## dissociation of adsorbed CH$_3$CH$_2$CH$_2$CH into adsorbed CH$_3$CH$_2$CH$_2$C and H on Mo(110)
r²SCAN+rVV10//rev-vdW-DF2 results
remark: the same calculation in rev-vdW-DF2 missed its lab check
activation barrier from the adsorbed reactant: 0.28 eV

## detachment of one carbon atom from a C4* star to form CCC* and C* on NiSi$_2$(111) with Si termination, star-C4: three bare carbon atoms around a fourth
r²SCAN+rVV10//rev-vdW-DF2 results
remark: the same calculation in rev-vdW-DF2 missed its lab check; the surface itself rearranges; the barrier may be far too high, as the path may not begin at the reactant's lowest pose
activation barrier from the adsorbed reactant: 0.68 eV

## the reaction Al(Me-amd)(C2H5)2* → Al(C2H5)2* + Me-amd* on Al/Ni-terminated NiAl(110), Me-amd: N,N'-dimethylacetamidinate
rev-vdW-DF2 results
remark: this method missed its lab check
activation barrier from the adsorbed reactant: 0.36 eV
energy of the transition state relative to the gas-phase reactant: -1.11 eV

## the reaction CCHCHCHC* → CHCHC* + CHC* on Ru(10-11)
RPBE//rev-vdW-DF2 results
activation barrier from the adsorbed reactant: 1.16 eV

## the reaction BHOC(CH3)(CHC(CH3)(O))* → BOC(CH3)(CHC(CH3)(O))* + H* on Ir(211)
r²SCAN+rVV10//rev-vdW-DF2 results
remark: the same calculation in rev-vdW-DF2 missed its lab check
activation barrier from the adsorbed reactant: 0.31 eV

## dissociation of adsorbed CH$_3$N(CH$_3$)CH$_2$C(CH$_2$)O into adsorbed CH$_3$N(CH$_3$)CHC(CH$_2$)O and H on Cu(111)
rev-vdW-DF2 results
remark: this method missed its lab check
activation barrier from the adsorbed reactant: 0.90 eV

## reaction Rh(acac)3* → Rh(CH3C(O)CHC(CH2)O)(acac)2* + H* on Rh(111) precovered with 5.7 CO per nm², 1.57 nm² cell, acac: acetylacetonate
r²SCAN+rVV10//rev-vdW-DF2 results
remark: the same calculation in rev-vdW-DF2 missed its lab check on clean surfaces' barriers; the slab's lower magnetic state isn't used
activation barrier from the adsorbed reactant: 0.31 eV
energy of the transition state less that on the clean surface, both relative to the gas: -0.22 eV

## elementary step Al(N(CH$_3$)$_2$)3F* → Al(N(CH$_3$)$_2$)2F* + N(CH$_3$)$_2$* over the Al-terminated (100) surface of RuAl
RPBE//rev-vdW-DF2 results
activation barrier from the adsorbed reactant: 0.51 eV

## the reaction MoOI3* → MoI3* + O* on Si-terminated tetragonal MoSi2(112)
optB88-vdW//rev-vdW-DF2 results
remark: the same calculation in rev-vdW-DF2 missed its lab check; the saddle has no imaginary mode on a rigid slab; further bonds break past the saddle
activation barrier from the adsorbed reactant: 0.09 eV

## dissociation of adsorbed CH$_2$CH$_2$OH into adsorbed CHCH$_2$OH and H on Co(0001)
rev-vdW-DF2 results
remark: this method missed its lab check
activation barrier from the adsorbed reactant: 0.41 eV

## surface step cyclo[CH$_2$CH$_2$CH$_2$CH$_2$CHCH]* → cyclo[CH$_2$CH$_2$CH$_2$CHCHCH]* + H* on the Si-terminated C54-TiSi$_2$(111) surface
rev-vdW-DF2 results
remark: this method missed its lab check
activation barrier from the adsorbed reactant: 1.05 eV
energy of the transition state relative to the gas-phase reactant: 0.21 eV

## SiClF$_2$(ads) → SiClF(ads) + F(ads) on Si-terminated Mo$_3$Si(110)
r²SCAN+rVV10//rev-vdW-DF2 results
remark: the same calculation in rev-vdW-DF2 missed its lab check
activation barrier from the adsorbed reactant: 0.75 eV

## CHOH* dissociation into CH* and OH* on W(110)
r²SCAN+rVV10//rev-vdW-DF2 results
remark: the same calculation in rev-vdW-DF2 missed its lab check
activation barrier from the adsorbed reactant: 0.05 eV

## cyclo[CH$_2$CHCHCHCH$_2$CHCHCH](ads) → cyclo[CH$_2$CHCHCHCHCHCHCH](ads) + H(ads) on the Al-terminated (001) surface of θ-CuAl$_2$
rev-vdW-DF2 results
remark: this method missed its lab check
activation barrier from the adsorbed reactant: 1.13 eV

## the reaction SiBr2N(CH3)2* → SiBrN(CH3)2* + Br* on Si-terminated TaSi2(10-12)
r²SCAN+rVV10//rev-vdW-DF2 results
remark: the same calculation in rev-vdW-DF2 missed its lab check
activation barrier from the adsorbed reactant: 0.45 eV

## the reaction MoO(H2O)(NH2)* → MoO(NH2)* + H2O* on Mo/N-terminated β-Mo2N(001)
optB88-vdW//rev-vdW-DF2 results
remark: the same calculation in rev-vdW-DF2 missed its lab check; the saddle is mainly another motion than the bond's breaking
activation barrier from the adsorbed reactant: 0.34 eV